r²SCAN+rVV10 run on NaCeAgSe3 (space group P21/m) finished: avg. Bader charge (Na) = 0.87 e, avg. Bader charge (Ag) = 0.17 e, avg. Bader charge (Ce) = 1.82 e, avg. Bader charge (Se) = -0.95 e
r2SCAN run on trigonal CaYNi2As2 (space group P-3m1, #164) finished: avg. Bader charge (Ca) = 1.42 e, avg. Bader charge (Y) = 1.78 e, avg. Bader charge (Ni) = -0.43 e, avg. Bader charge (As) = -1.17 e
r2SCAN run on orthorhombic La5CoAu2 (space group Pbam, #55) finished: avg. Bader charge (La) = 1.07 e, avg. Bader charge (Co) = -1.61 e, avg. Bader charge (Au) = -1.86 e
r2SCAN run on La10Sn4N3 (space group I4/mmm) finished: avg. Bader charge (La) = 1.34 e, avg. Bader charge (Sn) = -1.97 e, avg. Bader charge (N) = -1.84 e
r²SCAN+U run on monoclinic Cs7Fe2O8 (space group P21/c, #14) finished: avg. Bader charge (Cs) = 0.83 e, avg. Bader charge (Fe) = 1.77 e, avg. Bader charge (O) = -1.17 e
r2SCAN run on tetragonal CaZn2GaSi (space group I-4m2, #119) finished: avg. Bader charge (Ca) = 1.39 e, avg. Bader charge (Zn) = -0.35 e, avg. Bader charge (Ga) = -0.14 e, avg. Bader charge (Si) = -0.55 e
r2SCAN run on triclinic MnGa2SeS3 (space group P1, #1) finished: avg. Bader charge (Mn) = 1.21 e, avg. Bader charge (Ga) = 1.26 e, avg. Bader charge (Se) = -0.81 e, avg. Bader charge (S) = -0.97 e
r2SCAN run on rhombohedral BaMgPdGa (space group R3m, #160) finished: avg. Bader charge (Ba) = 1.13 e, avg. Bader charge (Mg) = 1.22 e, avg. Bader charge (Pd) = -1.72 e, avg. Bader charge (Ga) = -0.63 e
r2SCAN run on orthorhombic CuGe3Se4 (space group Pmn21, #31) finished: avg. Bader charge (Cu) = 0.44 e, avg. Bader charge (Ge) = 0.71 e, avg. Bader charge (Se) = -0.64 e
r2SCAN run on CoPd3 (space group P4/mmm) finished: avg. Bader charge (Co) = 0.49 e, avg. Bader charge (Pd) = -0.16 e
r²SCAN+rVV10 run on tetragonal ytterbium oxybromide (space group P4/nmm, #129) finished: avg. Bader charge (Yb) = 2.10 e, avg. Bader charge (O) = -1.34 e, avg. Bader charge (Br) = -0.75 e
r²SCAN+U run on tetragonal NiFeTeO6 (space group P42nm, #102) finished: avg. Bader charge (Ni) = 1.50 e, avg. Bader charge (Fe) = 2.00 e, avg. Bader charge (Te) = 3.43 e, avg. Bader charge (O) = -1.16 e
r2SCAN run on monoclinic SrMg11Cu (space group C2/m, #12) finished: avg. Bader charge (Sr) = 1.25 e, avg. Bader charge (Cu) = -4.55 e
r²SCAN+U run on trigonal MgNi2O3 (space group P-3m1, #164) finished: avg. Bader charge (Mg) = 1.75 e, avg. Bader charge (Ni) = 1.29 e, avg. Bader charge (O) = -1.44 e
r2SCAN run on monoclinic YGeF7 (space group P21, #4) finished: avg. Bader charge (Y) = 2.46 e, avg. Bader charge (Ge) = 2.84 e, avg. Bader charge (F) = -0.76 e
r2SCAN run on monoclinic CaBiGaO5 (space group C2/c, #15) finished: avg. Bader charge (Ca) = 1.66 e, avg. Bader charge (Bi) = 2.67 e, avg. Bader charge (Ga) = 1.93 e, avg. Bader charge (O) = -1.25 e
r²SCAN+U run on Mg2HfVO6 (space group P1) finished: avg. Bader charge (Mg) = 1.76 e, avg. Bader charge (Hf) = 2.67 e, avg. Bader charge (V) = 2.24 e, avg. Bader charge (O) = -1.40 e
r²SCAN+rVV10 run on monoclinic AlAsSe3 (space group C2/m, #12) finished: avg. Bader charge (Al) = 2.22 e, avg. Bader charge (As) = 0.50 e, avg. Bader charge (Se) = -0.91 e
r2SCAN run on hexagonal CsGaGeO4 (space group P63, #173) finished: avg. Bader charge (Cs) = 0.88 e, avg. Bader charge (Ga) = 2.00 e, avg. Bader charge (Ge) = 2.51 e, avg. Bader charge (O) = -1.35 e
r2SCAN run on AlHf4N3 (space group P63/mmc) finished: avg. Bader charge (Al) = -0.83 e, avg. Bader charge (Hf) = 1.70 e, avg. Bader charge (N) = -1.99 e
r2SCAN run on orthorhombic PbCuAsS3 (space group Pmn21, #31) finished: avg. Bader charge (Pb) = 1.09 e, avg. Bader charge (Cu) = 0.51 e, avg. Bader charge (As) = 0.81 e, avg. Bader charge (S) = -0.80 e
r2SCAN run on orthorhombic BaCuMnSe3 (space group Cmcm, #63) finished: avg. Bader charge (Ba) = 1.44 e, avg. Bader charge (Cu) = 0.40 e, avg. Bader charge (Mn) = 1.21 e, avg. Bader charge (Se) = -1.02 e
r²SCAN+rVV10 run on monoclinic Na2SiSe4 (space group C2/m, #12) finished: avg. Bader charge (Na) = 0.88 e, avg. Bader charge (Si) = 2.30 e, avg. Bader charge (Se) = -1.01 e
r²SCAN+rVV10 run on triclinic C17H6F4I2N2O (space group P-1, #2) finished: avg. Bader charge (C) = 0.31 e, avg. Bader charge (H) = 0.09 e, avg. Bader charge (O) = -1.18 e, avg. Bader charge (N) = -1.29 e, avg. Bader charge (I) = 0.29 e, avg. Bader charge (F) = -0.68 e
r2SCAN run on SrAsO3 (space group Cm) finished: avg. Bader charge (Sr) = 1.68 e, avg. Bader charge (As) = 2.22 e, avg. Bader charge (O) = -1.30 e
r2SCAN run on triclinic Yb2SiO4(CO3) (space group P-1, #2) finished: avg. Bader charge (Yb) = 2.25 e, avg. Bader charge (Si) = 3.31 e, avg. Bader charge (C) = 2.41 e, avg. Bader charge (O) = -1.46 e
r²SCAN+rVV10 run on AlSnS2 (space group C2/c) finished: avg. Bader charge (Al) = 2.34 e, avg. Bader charge (Sn) = 0.56 e, avg. Bader charge (S) = -1.45 e
r2SCAN run on hexagonal Ni2Ta9Se6 (space group P-62m, #189) finished: avg. Bader charge (Ni) = -1.48 e, avg. Bader charge (Ta) = 1.01 e, avg. Bader charge (Se) = -1.02 e
r2SCAN run on cubic TiCoCuIn (space group F-43m, #216) finished: avg. Bader charge (Ti) = 1.31 e, avg. Bader charge (Co) = -0.68 e, avg. Bader charge (Cu) = -0.62 e, avg. Bader charge (In) = -0.01 e
r2SCAN run on orthorhombic MgGaSnS4 (space group Imma, #74) finished: avg. Bader charge (Mg) = 1.70 e, avg. Bader charge (Ga) = 1.32 e, avg. Bader charge (Sn) = 1.40 e, avg. Bader charge (S) = -1.11 e
r2SCAN run on orthorhombic TmAu3 (space group Pmmn, #59) finished: avg. Bader charge (Tm) = 1.80 e, avg. Bader charge (Au) = -0.60 e
r2SCAN run on monoclinic zinc selenite (space group P21/c, #14) finished: avg. Bader charge (Zn) = 1.41 e, avg. Bader charge (Se) = 2.06 e, avg. Bader charge (O) = -1.16 e